Computed values

intermetallic TiTaNi<sub>6</sub> (space group Pmm2, #25) / r2SCAN / ρ 10.28 g/cc / energy above the convex hull of competing phases 30 meV/atom / energy of cohesion 5.44 eV/atom / electronic DOS g(E<sub>F</sub>) 0.62 per eV per atom
copper aluminium disulphide (space group P3m1, #156) / r2SCAN / ρ 3.91 g/cc / energy above the convex hull of competing phases 138 meV/atom / energy of cohesion 4.18 eV/atom [expt.: CuAlS2 (chalcopyrite, I-42d): density = 3.47 g/cm³]
K<sub>2</sub>Mn<sub>2</sub>HF<sub>5</sub> (space group P4/mmm, #123) / r2SCAN+U / calculated direct gap E<sub>g</sub>^dir 4.48 eV
Ba<sub>3</sub>Mn<sub>5</sub>O<sub>8</sub> (barium manganese oxide) (space group P-4, #81) / r2SCAN+U / ρ 5.13 g/cc / energy above the convex hull of competing phases 117 meV/atom
GdTe2 (space group Cmcm) / r2SCAN / largest atomic magnetic moment 7.04 μ_B / magnetic polarization J 0.00 T / abs(P(E<sub>F</sub>)) 0.0 % / E(lowest non-FM order) − E(FM) -2 meV per magnetic atom
LiEuAlH<sub>6</sub> (lithium europium aluminum hydride) (space group F-43m, #216) / r2SCAN / largest atomic magnetic moment 6.76 μ_B / magnetic polarization J 0.85 T / E(lowest non-FM order) − E(FM) 7 meV per magnetic atom
LuBr<sub>2</sub>F (space group P6<sub>3</sub>/mmc, #194) / r2SCAN+rVV10 / ρ 6.43 g/cc / energy above the convex hull of competing phases 33 meV/atom / energy of cohesion 4.94 eV/atom
NaLi<sub>4</sub>BaSb<sub>3</sub> (sodium lithium barium antimonide) (space group P4/mmm, #123) / r2SCAN+rVV10 / ρ 4.31 g/cc / energy of cohesion 2.85 eV/atom / electronic DOS g(E<sub>F</sub>) 0.029 per eV per atom